First-principles data

Q: What does PET-OMAD-S (machine-learned potential) give for BAl4AsSb4 in Imm2?
A: The lowest q = 0 optical phonon frequency ν_opt (minus sign if imaginary) is 47.39 cm⁻¹.

Task: estimate the DFT-PBEsol result for CdAl2O4 in R3m.
Answer: calculated E_g (direct) 2.041 eV

Q: What does DFT-PBEsol give for divanadium phosphide in Pnma?
A: The near-Fermi-level density of states (DOS, window half-width ≈ 0.4 eV) is 0.827 states/eV per atom.

Q: What does DFT-HSE06 give for PbZn4S3Te2 in I4/mmm (remark: doubtful: it includes the strain energy of another functional's geometry)?
A: The E_f is -0.4 eV atom⁻¹.

Q: What does DFT-r2SCAN give for Ga2Al4P5As in Cm (+3% (001) biaxial strain, out-of-plane dimension fixed)?
A: The average electron effective mass is 0.37 m_e.

Task: estimate the MS1 result for BeCuGaS3 in Cc (at the lattice parameters of BeCuGaSe3).
Answer: calculated E_g (direct) 1.078 eV

Task: estimate the vdW-DF3-opt2 result for Nb5MoRu4 in P4/mmm.
Answer: average volume per atom 16 A^3/atom

Task: estimate the DFT (LDA) result for In9SnBi2 in P4/mmm.
Answer: near-Fermi-level density of states (DOS, window half-width ≈ 0.4 eV) 0.495 states/eV per atom

Task: estimate the PBEsol+SOC result for Mg4MnPd5 in P4/mmm (remark: not the ground state).
Answer: magnetic moment per atom 0.4 Bohr magnetons per atom

Q: What does DFT-HSE06 give for LiIrS2 in P-3m1?
A: The D_calc is 6.934 g/cm^3, the average distance from each atom to its closest neighbor is 2.451 Å, the a-axis length is 3.598 Å, the cell length c is 5.623 Å and the avg. NN distance at the Li site (8 neighbors) is 2.687 Å.

Task: estimate the DFT-r2SCAN result for BaSrRh2O6 in P3m1 (+1.2% isotropic strain within the (0001) plane).
Answer: out-of-plane strain ε_⊥ for the (0001) orientation -0.176 %

Q: What does MS0 give for La2Cr3Si in P63/mmc (at the lattice parameters of U2Cr3Si)?
A: The near-Fermi-level density of states (DOS, window half-width ≈ 0.4 eV) is 0.982 states/eV per atom.

Q: What does WC give for Pb4Fe3O8Cl in P4/mmm (remark: doubtful: the average over energy may be far from the value at the Fermi level itself, and can even change the other way)?
A: The near-Fermi-level density of states (DOS, window half-width ≈ 0.4 eV) is 0.368 states/eV per atom.

Task: estimate the DFT-PBEsol result for Al2STe2 in Imm2.
Answer: lowest q = 0 optical phonon frequency ν_opt (minus sign if imaginary) 70.62 cm⁻¹

Q: What does DFT-PBEsol give for RhCo2 in Fd-3m?
A: The near-Fermi-level density of states (DOS, window half-width ≈ 0.2 eV) is 1.210 states/eV per atom, the spin polarization P close to the Fermi level is -78.61 %, the VRH shear modulus G is 98.32 GPa, the E_VRH is 260.6 GPa, the elastic constant C11 is 364.8 GPa and the elastic constant C12 is 189.8 GPa.

Task: estimate the DFT (LDA) result for KMn2S2 in I4/mmm (remark: doubtful).
Answer: near-Fermi-level density of states (DOS, window half-width ≈ 0.2 eV) 0.595 states/eV per atom and spin polarization P close to the Fermi level 26.34 %

Q: What does r²SCAN-L give for C3Si in Pmma (+1.5% isotropic strain within the (001) plane)?
A: The elastic strain energy is 6.444 meV per atom and the average of the two in-plane principal stresses (tension taken as positive) is 8.618 GPa.

Task: estimate the DFT-PBEsol result for Ba2IrPdO6 in Fm-3m (remark: doubtful).
Answer: E_f -1.6 eV atom⁻¹

Q: What does HSEsol give for TiRh in P4/mmm (+2% isotropic strain within the (001) plane)?
A: The calculated energy gap is 0.0 eV.
Experiment gives unstrained TiRh (phase not stated) a band gap of 0 eV (a metal, no gap).

Task: estimate the DFT (LDA) result for Cu2CdSnSeTe3 in Cm (-3% uniaxial strain along [100], other dimensions held).
Answer: near-Fermi-level density of states (DOS, window half-width ≈ 0.2 eV) 0.056 states/eV per atom

Task: estimate the DFT-PBE result for Lu2FeAs2 in Cmc21.
Answer: average volume per atom 20 A^3/atom

Q: What does DFT-HSE06 give for PtPd2Tl in P4/mmm (+1.6% biaxial strain in the (001) plane)?
A: The calculated energy gap is 0.0 eV.

Q: What does DFT-PBEsol give for Mg5Cu3 in Cmmm?
A: The E_f is 0.0 eV atom⁻¹.

Task: estimate the r²SCAN+rVV10 result for MgCu2Cl6 in C2/m.
Answer: D_calc 3.206 g/cm^3, average distance from each atom to its closest neighbor 2.312 Å, a-axis length 14.78 Å, unit-cell parameter b 3.649 Å, cell length c 7.226 Å and β (conventional cell) 104.6 deg

Q: What does PET-OMat-S (machine-learned potential) give for Cu5Li4 in I4/mmm?
A: The lowest q = 0 optical phonon frequency ν_opt (minus sign if imaginary) is 124.3 cm⁻¹.

Q: What does r²SCAN+SOC give for HfAl3C3Si in R3m?
A: The calculated energy gap is 0.0 eV.

Q: What does DFT-r2SCAN give for AuScSe2 in P3m1?
A: The average volume per atom is 24 A^3/atom.

Task: estimate the DFT-PBEsol result for SrV2MoO8 in C2/m (remark: doubtful: it relaxed to a cell whose proportions differ from the given one's by over 8%).
Answer: E_f -2.5 eV atom⁻¹

Q: What does DFT-HSE06 give for PtCuNi in P3m1?
A: The calculated energy gap is 0.0 eV.

Q: What does DFT-HSE06 give for La3AsS3 in P21/m?
A: The a-axis length is 8.146 Å, the unit-cell parameter b is 4.336 Å, the cell length c is 11.68 Å, the D_calc is 4.814 g/cm^3, the average distance from each atom to its closest neighbor is 2.848 Å and the β (conventional cell) is 100.5 deg.

Q: What does PET-OMat-S (machine-learned potential) give for Sr2Ag2MnO2Se2 in I4/mmm?
A: The elastic constant C44 is 28.01 GPa, the polycrystalline Poisson's ratio ν (Hill average) is 0.276, the longitudinal sound velocity v_l (polycrystalline) is 4.166 km/s, the polycrystalline shear wave velocity is 2.319 km/s and the Debye temperature from elastic constants is 286.9 K.

Task: estimate the DFT-PBEsol result for Cd2Pb3S3Se2 in Imm2 (remark: doubtful: the gap is so narrow that the bands may be inverted).
Answer: average electron effective mass 0.29 m_e